Simulation summary

Task: estimate the RPBE result for CoSi₂ (Fm3̄m) (fluorite-type structure, in shear on (110) along [001], other stresses relaxed) (remark: past the first instability in r2SCAN).
Answer: shear stress (true) at 24.5% applied shear strain 14.1 GPa, shear stress (true) at 28% applied shear strain 16.6 GPa, shear stress (true) at 31.5% applied shear strain 18.4 GPa, shear stress (true) at 33.6% applied shear strain 18.5 GPa, shear stress (true) at 35% applied shear strain 18.5 GPa and shear stress (true) at 36.8% applied shear strain 18.0 GPa